Lu3AlN [Pm-3m] by r2SCAN -> ΔEf -1.1 eV per atom